We ran r2SCAN+rVV10 on Ba4I2PdTe [P2/m] and found that its average Ba Bader charge is 1.26 e, its average Pd Bader charge is -1.81 e, its average Te Bader charge is -1.47 e and its average I Bader charge is -0.89 e. When K4Np3TiS8 [R-3m] is calculated with r2SCAN+rVV10, the Fermi-level DOS including spin-orbit effects is 0.15 per eV per atom. When 6H-BaCrO3 [P63/mmc] is calculated with r2SCAN+U, the density of electronic states at εF is 0.20 per eV per atom. We ran r2SCAN meta-GGA on Co2CuPd9 [P4/mmm] and found that its density of electronic states at εF is 0.94 per eV per atom. When HfNi9Sc2 [P63/mmc] is calculated with r2SCAN meta-GGA, the total ms (with SOC) is 0.46 μB per formula unit. We ran r2SCAN meta-GGA on F4K2Sn [Fdd2] and found that its density-of-states mass of conduction electrons is 2.1 m₀, its effective DOS Nc (T = 300 K) is 7.4e+19 cm⁻³, its splitting between the lowest and second-lowest conduction bands is 0.00 eV, its effective mass of a hole (m*h) is 1.0 m₀, its density of states effective mass of holes is 1.2 m₀ and its VB effective density of states at 300 K is 3.3e+19 cm⁻³. We ran r2SCAN meta-GGA on BPd4Sr [P6/mmm] and found that its elastic modulus c11 is 194 GPa, its elastic modulus c12 is 92.1 GPa, its elastic modulus c13 is 79.2 GPa, its elastic modulus c33 is 232 GPa and its elastic modulus c44 is 38.1 GPa. When Ra2CmTaO6 [Fm-3m] is calculated with r2SCAN meta-GGA, the μCm is 6.35 μ_B. When Al4Au3MgSr2 [P-4m2] is calculated with r2SCAN meta-GGA, the EFG Vzz (Sr) is 2.96 ×10²¹ V/m², the ηQ(Sr) is 0.12, the absolute value of the nuclear quadrupole coupling constant of strontium is 21.8 MHz, the highest pure quadrupole resonance frequency of strontium is 3.63 MHz, the EFG Vzz (Mg) is -0.75 ×10²¹ V/m² and the ηQ(Mg) is 0.00. We ran r2SCAN+rVV10 on Bi3Ca4F2Sr2 [I4/mmm] and found that its shear modulus μ is 25.7 GPa, its modulus of elasticity in tension is 64.0 GPa, its Poisson's coefficient ν is 0.25, its ρ_calc is 5.43 g/cm³, its bulk modulus (K) is 42.0 GPa and its A^U is 0.21. We ran r2SCAN+U on Ag3UCl8 [C222] and found that its size of the spin moment per uranium atom with spin-orbit interaction included is 1.02 μ_B. We ran r2SCAN meta-GGA on PdSi3Sr2Zn4 [P-4m2] and found that its optical dielectric constant (real part, 633 nm) is 11 and its imaginary permittivity ε″ at 633 nm is 19. We ran r2SCAN meta-GGA on Cr2S3 [R-3c] and found that its electron eff. mass (ab plane) is 2.9 m₀ and its electron effective mass along c is 1.1 m₀. When B2CCo2Y2 [C2/m] is calculated with r2SCAN meta-GGA, the E_f is -0.44 eV atom⁻¹. We ran r2SCAN meta-GGA on In3IrMg3Pt2 [P-62m] and found that its ħω_p (intraband, unscreened) is 4.64 eV, its minimum Drude plasma frequency over polarization directions is 4.32 eV, its lowest plasmon energy is 13.33 eV, its −Re(ε)/Im(ε) at a wavelength of 633 nm is 0.83, its solar absorptance αs (opaque) is 34 % and its visible transmittance T_vis at a film thickness of 10 nm is 33 %. We ran r2SCAN meta-GGA on CaMgCo2Ge2 [P-3m1] and found that its ρλ figure of merit along the worst transport axis is 124 ×10⁻¹⁶ Ω m².